HSE run on Sc3As2Te [P-3m1] finished: computed VBM–CBM gap = 0.0 eV
HSE06@PBE run on W2Mo2SSe7 [P3m1], under biaxial strain of +1% in the (0001) plane finished: computed VBM–CBM gap = 0.9 eV